First-principles data

Q: What does DFT (r2SCAN) give for the (010) surface of WCoPt (space group Imm2) (9.2 Å film)?
A: The average nearest-neighbor distance ⟨dNN⟩ is 2.597 Å, the distance between the top and bottom atomic planes of the slab is 7.499 Å and the shortest interatomic distance is 2.502 Å.

Q: What does DFT-PBEsol give for mercury polonide(10-10) surface (space group P3121, no. 152) (13.3 Å thick film)?
A: The average nearest-neighbor distance ⟨dNN⟩ is 2.821 Å, the distance between the top and bottom atomic planes of the slab is 13.03 Å and the shortest interatomic distance is 2.781 Å.

Q: What does DFT-PBEsol give for Co4MnNi4(100) surface (space group I4/mmm, no. 139) (7.4 Å thick film)?
A: The average nearest-neighbor distance ⟨dNN⟩ is 2.381 Å, the distance between the top and bottom atomic planes of the slab is 6.025 Å and the shortest interatomic distance is 2.301 Å.

Q: What does DFT (r2SCAN) give for Al2Ru(001) surface (space group Fddd, no. 70) (11.0 Å thick film)?
A: The average nearest-neighbor distance ⟨dNN⟩ is 2.559 Å, the distance between the top and bottom atomic planes of the slab is 8.927 Å and the shortest interatomic distance is 2.506 Å.

Task: estimate the DFT-PBEsol result for a film with its surfaces parallel to the (110) planes of MgPd2Zr (approx. thickness 9 Å, Zn instead of the outermost Mg).
Answer: average nearest-neighbor distance ⟨dNN⟩ 2.689 Å, thickness t measured between outermost atomic centres 6.658 Å and minimum distance d_min from a substitution site to any atom in the rest of the slab 2.731 Å

Q: What does hybrid DFT (HSE06) give for the (11-20) surface of Y2ScN3 (space group P-3m1) (8.4 Å film)?
A: The average nearest-neighbor distance ⟨dNN⟩ is 2.234 Å, the distance between the top and bottom atomic planes of the slab is 6.695 Å and the shortest interatomic distance is 2.127 Å.

Q: What does DFT (r2SCAN) give for Hf5N4(10-11) surface (space group R-3m, no. 166) (11.0 Å thick film)?
A: The average nearest-neighbor distance ⟨dNN⟩ is 2.177 Å, the distance between the top and bottom atomic planes of the slab is 10.71 Å and the shortest interatomic distance is 2.012 Å.

Q: What does DFT (r2SCAN) give for delafossite silver aluminum oxide(10-10) surface (space group R-3m, no. 166) (4.2 Å thick film)?
A: The average nearest-neighbor distance ⟨dNN⟩ is 1.907 Å, the distance between the top and bottom atomic planes of the slab is 5.509 Å and the shortest interatomic distance is 1.770 Å.

Task: estimate the DFT-PBEsol result for Al5Mn(10-10) surface (space group P6322, no. 182) (12.4 Å thick film) (remark: doubtful).
Answer: average nearest-neighbor distance ⟨dNN⟩ 2.572 Å, distance between the top and bottom atomic planes of the slab 11.24 Å and shortest interatomic distance 2.371 Å

Q: What does DFT-PBEsol give for the (001) surface of MnAu2Ag6 (space group C2/m) (6.0 Å film)?
A: The average nearest-neighbor distance ⟨dNN⟩ is 2.783 Å, the distance between the top and bottom atomic planes of the slab is 3.998 Å and the shortest interatomic distance is 2.725 Å.

Task: estimate the DFT (r2SCAN) result for C2Sn2Ta3Ti(11-20) surface (space group P3m1, no. 156) (4.8 Å thick film).
Answer: average nearest-neighbor distance ⟨dNN⟩ 2.285 Å, distance between the top and bottom atomic planes of the slab 4.045 Å and shortest interatomic distance 2.038 Å

Q: What does DFT (r2SCAN) give for NiSiZr(001) surface (space group I4/mmm, no. 139) (12.9 Å thick film)?
A: The average nearest-neighbor distance ⟨dNN⟩ is 2.483 Å, the distance between the top and bottom atomic planes of the slab is 10.49 Å and the shortest interatomic distance is 2.354 Å.

Task: estimate the hybrid DFT (HSE06) result for AlGa2P2Sb(010) surface (space group Imm2, no. 44) (12.0 Å thick film).
Answer: average nearest-neighbor distance ⟨dNN⟩ 2.403 Å, distance between the top and bottom atomic planes of the slab 10.46 Å and shortest interatomic distance 2.357 Å

Task: estimate the r2SCAN+D3(BJ) result for a two-dimensional structure of ordered ZrSe0.75Te1.25 (space group Pm, no. 6) (thickness 1 layer).
Answer: average nearest-neighbor distance ⟨dNN⟩ 2.777 Å, thickness t measured between outermost atomic centres 3.693 Å, lattice constant a 3.919 Å and lattice constant b 13.58 Å

Task: estimate the hybrid DFT (HSE06) result for cesium tribromide(010) surface (space group Pnma, no. 62) (13.1 Å thick film).
Answer: average nearest-neighbor distance ⟨dNN⟩ 2.807 Å, distance between the top and bottom atomic planes of the slab 10.49 Å and shortest interatomic distance 2.458 Å

Task: estimate the DFT (r2SCAN) result for CuO4Y2(110) surface (space group Cmce, no. 64) (9.8 Å thick film).
Answer: average nearest-neighbor distance ⟨dNN⟩ 2.017 Å, distance between the top and bottom atomic planes of the slab 9.086 Å and shortest interatomic distance 1.799 Å

Q: What does DFT-PBEsol give for the (10-10) surface of URhIn (space group P-62m) (12.3 Å film)?
A: The average nearest-neighbor distance ⟨dNN⟩ is 2.735 Å, the distance between the top and bottom atomic planes of the slab is 10.71 Å and the shortest interatomic distance is 2.662 Å.

Task: estimate the DFT (r2SCAN) result for Ba2BiFeO6(110) surface (space group Fm-3m, no. 225) (5.8 Å thick film) (remark: not the ground state).
Answer: average nearest-neighbor distance ⟨dNN⟩ 1.997 Å, distance between the top and bottom atomic planes of the slab 5.317 Å and shortest interatomic distance 1.651 Å

Task: estimate the DFT (r2SCAN) result for C6TiZr5(100) surface (space group C2/m, no. 12) (13.8 Å thick film).
Answer: average nearest-neighbor distance ⟨dNN⟩ 2.259 Å, distance between the top and bottom atomic planes of the slab 11.59 Å and shortest interatomic distance 2.210 Å

Q: What does DFT (r2SCAN) give for Pd3Ti4V(110) surface (space group P4/mmm, no. 123) (6.1 Å thick film)?
A: The average nearest-neighbor distance ⟨dNN⟩ is 2.617 Å, the distance between the top and bottom atomic planes of the slab is 4.344 Å and the shortest interatomic distance is 2.515 Å.

Q: What does DFT (r2SCAN) give for AlBaF6Li(11-20) surface (space group P312, no. 149) (10.3 Å thick film)?
A: The average nearest-neighbor distance ⟨dNN⟩ is 1.868 Å, the distance between the top and bottom atomic planes of the slab is 9.678 Å and the shortest interatomic distance is 1.705 Å.

Task: estimate the DFT (r2SCAN) result for NbNi2Pt6(001) surface (space group C2/m, no. 12) (11.5 Å thick film).
Answer: average nearest-neighbor distance ⟨dNN⟩ 2.636 Å, distance between the top and bottom atomic planes of the slab 9.616 Å and shortest interatomic distance 2.599 Å

Q: What does DFT (r2SCAN) give for Pb2SSnTe2(11-20) surface (space group P-3m1, no. 164) (4.4 Å thick film)?
A: The average nearest-neighbor distance ⟨dNN⟩ is 2.827 Å, the distance between the top and bottom atomic planes of the slab is 2.108 Å and the shortest interatomic distance is 2.723 Å.

Task: estimate the DFT (r2SCAN) result for AlAs3B2(100) surface (space group I-4m2, no. 119) (3.5 Å thick film).
Answer: average nearest-neighbor distance ⟨dNN⟩ 2.057 Å, distance between the top and bottom atomic planes of the slab 5.026 Å and shortest interatomic distance 1.957 Å